Q: What does PET-OMat-S+D3(BJ) (machine-learned potential) give for TiPbCl₆ (space group R3)?
A: The elastic stiffness coefficient c44 is 6.50 GPa and the Poisson's ratio (Voigt–Reuss–Hill average) is 0.312.